DFT results

When a neutral Ru-on-Cu antisite (site 8 of 8) in RuNiCu8Al2 (P3m1) (36-atom cell) is calculated with optB88-vdW, the density of states within about 0.4 eV of the Fermi level is 0.545 states/eV per atom.
We ran HSE06 hybrid DFT on In substituting for Bi in Y2BiO2 (I4/mmm) (1 in 5) and found that its density of states within about 0.4 eV of the Fermi level is 0.140 states/eV per atom.
When the point defect Se_S in ZrPS (C2/m, no. 12) (1-in-10 replacement) is calculated with HSE06 hybrid DFT, the density of states within about 0.4 eV of the Fermi level is 0.120 states/eV per atom.
When rock-salt InP (Fm-3m, no. 225) is calculated with OFR2, the density of states within about 0.4 eV of the Fermi level is 0.504 states/eV per atom.
We ran HSE03 on rock-salt TiN (Fm-3m) and found that its density of states within about 0.4 eV of the Fermi level is 0.348 states/eV per atom.
We ran HSE06 hybrid DFT on the point defect F_C in rock-salt HfC (3.7% F doping) and found that its density of states within about 0.4 eV of the Fermi level is 0.122 states/eV per atom.
When Hf3Ti3Al2 (Pmmm, no. 47) is calculated with DFT (PBEsol), the density of states within about 0.4 eV of the Fermi level is 0.968 states/eV per atom.
When a neutral Au-on-Ag antisite (site 3 of 7) in Au3Ag7In2 (P3m1) (48-atom cell) is calculated with HSE12s, the density of states within about 0.4 eV of the Fermi level is 0.280 states/eV per atom.
When the neutral point defect v_Al in SrZn2AlSi (I4mm, no. 107) (25-atom simulation cell) is calculated with HSE12s, the density of states within about 0.4 eV of the Fermi level is 0.282 states/eV per atom.
When the point defect As_Sn in RhSn2 (I4/mcm, no. 140) (25% As doping) is calculated with DFT-LDA, the density of states within about 0.4 eV of the Fermi level is 0.464 states/eV per atom.
When TaSnS4 (C2/m, no. 12) is calculated with mBEEF, the density of states within about 0.4 eV of the Fermi level is 0.317 states/eV per atom.
When the point defect P_O (next to 4 Sn) in a sheet of Sn3CuO4 (1-in-16 replacement) is calculated with DFT-LDA, the density of states within about 0.4 eV of the Fermi level is 0.391 states/eV per atom.
We ran OFR2 on MnCoPt6Pd2Ni2 (Pm) and found that its density of states within about 0.4 eV of the Fermi level is 1.070 states/eV per atom, its spin polarisation near the Fermi level is -23.68 % and its largest spin moment on one atom is 3.761 μB.
We ran DFT (PBEsol) on the point defect Ni_Ru in Sc3RuAl2 (P4/mmm, no. 123) (1-in-4 replacement) and found that its density of states within about 0.4 eV of the Fermi level is 0.461 states/eV per atom.
We ran DFT (PBEsol) on the neutral point defect Zn_Ga (site 1 of 5) in Ca2ZnGa7 (P-4m2, no. 115) (30-atom simulation cell) and found that its density of states within about 0.4 eV of the Fermi level is 0.259 states/eV per atom.
We ran HSE06 hybrid DFT on MgSnIn4S8 (R3m, no. 160) and found that its density of states within about 0.4 eV of the Fermi level is 0.123 states/eV per atom.
When WPt12Cu3 (P4/mmm, no. 123) is calculated with DFT (PBEsol), the density of states within about 0.4 eV of the Fermi level is 0.848 states/eV per atom, the shear modulus (Hill average) is 91.98 GPa, the Young's modulus (Hill average) is 247.7 GPa, the elastic constant C11 is 358.3 GPa, the elastic constant C12 is 219.6 GPa and the elastic constant C13 is 229.4 GPa.
When the point defect Sn_Ga (14-fold site) in YPd4Ga8 (I4/mmm, no. 139) (12.5% Sn doping) is calculated with optB86b-vdW, the density of states within about 0.4 eV of the Fermi level is 0.359 states/eV per atom.
We ran optB86b-vdW on Pt2Si (P31m, no. 157) and found that its density of states within about 0.4 eV of the Fermi level is 0.218 states/eV per atom.
We ran r2SCAN meta-GGA on Ti6CrMn3Ir2 (Amm2, no. 38) and found that its density of states within about 0.4 eV of the Fermi level is 0.457 states/eV per atom, its spin polarisation near the Fermi level is -57.44 %, its largest spin moment on one atom is 2.348 μB and its energy of mixing from Ti6CrMn5 and Ti6CrIr5 in the Cmmm structure is -90.66 meV/atom.
When the point defect Sr_Ba in BaPt4In (F-43m, no. 216) (1-in-4 replacement) is calculated with HSE06 hybrid DFT, the density of states within about 0.4 eV of the Fermi level is 0.279 states/eV per atom.
We ran r2SCAN meta-GGA on SrCa2Au (P4mm) and found that its density of states within about 0.4 eV of the Fermi level is 0.818 states/eV per atom.
When the point defect Ga_Si (site 2 of 4) in Pd3NiSi4 (Pm, no. 6) (1-in-16 replacement) is calculated with r2SCAN meta-GGA, the density of states within about 0.4 eV of the Fermi level is 0.268 states/eV per atom.
We ran HSE06 hybrid DFT on the neutral point defect v_La (next to 1 As, 2 Bi and 3 Te) in La6Bi2AsTe3 (P-1, no. 2) (36-atom simulation cell) and found that its density of states within about 0.4 eV of the Fermi level is 0.314 states/eV per atom.